Simulation summary

| Compound | Case | Method | Remark | log10 of the probability of reaction per impinging gas molecule at 300 °C, provided the layer does not block it |
|---|---|---|---|---|
| the reaction HCOOH* → CHOH* + O* on Ru(0001) precovered with 1.9 chd per nm² | 1.59 nm² cell, chd: 1,3-cyclohexadiene | harmonic transition-state theory on r²SCAN+rVV10//rev-vdW-DF2 | the same calculation in rev-vdW-DF2 missed its lab check on clean surfaces' barriers; any barrier to entering the layer is left out | -2.7 |